{"formula": "ordered Zr0.5Hf0.5S2", "sg": "P-6m2, no. 187", "case": "on the lattice of ZrMoS4", "xc": "LDA", "calculated band gap [eV]": 0.00}